Simulation summary

According to DFT-r2SCAN, Cu1 Nd1 S3 Sr1 (space group Pnma, orthorhombic) has an average Bader volume of Sr of 18.9 Å³, an average Bader volume of Nd of 18.6 Å³, an average Bader volume of Cu of 13.7 Å³ and an average Bader volume of S of 29.0 Å³.